Computed values

* gas-phase reaction SiF4 + PH3 → PH2SiF3 + HF: transition-state theory with Eckart tunneling on PW6B95-D3(BJ)//ωB97X-D3(BJ) (remark: the same calculation in ωB97M-V missed its lab check on rates) log10 k at 100 °C (high-pressure limit, k in cm³ molecule⁻¹ s⁻¹) -44.9, log10 k at 200 °C (high-pressure limit, k in cm³ molecule⁻¹ s⁻¹) -38.2, log10 k at 300 °C (high-pressure limit, k in cm³ molecule⁻¹ s⁻¹) -33.7, log10 k at 400 °C (high-pressure limit, k in cm³ molecule⁻¹ s⁻¹) -30.5